Computed values

Compound & Symmetry & Method & Result \\
\hline
TaRu$_{2}$Zn & P4/mmm, #123 & DFT (r2SCAN) & electrons per atom (filled shells, Ta 5d) 3.8; band centre from the Fermi level (filled shells, Ta 5d) -3.02 eV; electrons per atom (filled shells, Ru 4d) 7.5; band centre from the Fermi level (filled shells, Ru 4d) -2.29 eV; electrons per atom (filled shells, Zn 3d) 9.9; band centre from the Fermi level (filled shells, Zn 3d) -6.90 eV \\
Ca$_{2}$Au$_{4}$ZnSi$_{3}$ & P$\bar{4}$m2, #115 & DFT (r2SCAN) & field gradient Vzz (Ca) 0.95 ×10²¹ V/m²; field gradient's asymmetry (Ca) 0.44; quadrupole coupling size (Ca) 0.938 MHz; highest NQR line (Ca) 0.197 MHz; field gradient Vzz (Zn) -0.39 ×10²¹ V/m²; field gradient's asymmetry (Zn) 0.00 \\
Ca$_{2}$Pd$_{6}$Sb$_{3}$ & P$\bar{6}$2m, #189 & DFT (r2SCAN) & formation energy -0.7 eV per atom \\
Ni$_{3}$Pt$_{4}$ & R3, #146 & DFT (r2SCAN) & resistivity times mean free path along worst axis 11.1 ×10⁻¹⁶ Ω m²; spin polarisation of current 43 % \\